DFT results

We ran LDA on the (010) surface of InSb2Se (P-1) (14.0 Å film) and found that its E_vac − E_CBM is 4.29 eV.
We ran HISS on the (001) surface of CrBr2 (P42/mnm) (9.4 Å film) and found that its E_vac − E_CBM is 3.68 eV.
When the (10-10) face of Rb2NaRhCl6 (rubidium sodium rhodium chloride) (P-3m1, trigonal) (film 12.0 angstroms in thickness) is calculated with SG4, the E_vac − E_CBM is 3.13 eV.
When the (010) face of CuNbO3 (copper niobium oxide) (P-1, triclinic) (film 18.0 angstroms in thickness) is calculated with r2SCAN, the E_vac − E_CBM is 4.04 eV.
When the (110) face of intermetallic InAlBi2 (I-42d, tetragonal) (film 7.0 angstroms in thickness) is calculated with rev-vdW-DF2, the E_vac − E_CBM is 4.43 eV.
When the (100) face of Fr2NbSeBr5 (I4mm, tetragonal) (film 11.3 angstroms in thickness) is calculated with PBEsol, the E_vac − E_CBM is 4.72 eV.
We ran PBEsol on the (11-20) face of KBiSe2 (potassium bismuth selenide) (R3m, rhombohedral) (film 8.4 angstroms in thickness) and found that its E_vac − E_CBM is 2.81 eV.
We ran r²SCAN+rVV10 on a neutral Cr-on-In antisite in a sheet of InCrS3 (20-atom cell) (remark: doubtful) and found that its E_vac − E_CBM is 5.18 eV.